Simulation summary

| formula | symmetry | method | result |
|---|---|---|---|
| F6 Li4 Zn1 | C2/m, no. 12 | DFT-r2SCAN | heat of formation -2.98 eV atom⁻¹ |
| K3Na2LiTeO6 | Cc | r2SCANh | heat of formation -1.68 eV atom⁻¹ |
| Cl1 K1 O4 Os1 | F-43m, no. 216 | GW (G₀W₀@HSE06) | theoretical Eg 4.85 eV |
| Ag1 F6 K1 Pd2 | Pmn21, no. 31 | DFT-r2SCAN | crystallographic density Dx 5.40 g/cm3; formation energy with respect to competing phases 3 meV atom⁻¹; cohesive energy per atom 3.44 eV atom⁻¹ |
| Cu1 F4 Na2 | I4/mmm, no. 139 | DFT-r2SCAN | crystallographic density Dx 3.56 g/cm3; formation energy with respect to competing phases 261 meV atom⁻¹; cohesive energy per atom 3.62 eV atom⁻¹ |
| Cs3 S4 Ta1 | I-43m, no. 217 | r2SCAN+rVV10 | net magnetization 0.00 μ_B/atom |
| Au4 S1 Se1 | P-43m, no. 215 | DD-r2SCANH with spin-orbit coupling | theoretical Eg 3.01 eV |
| O3 Pt1 Ra1 | Pnma, no. 62 | DFT-r2SCAN | theoretical Eg 2.34 eV |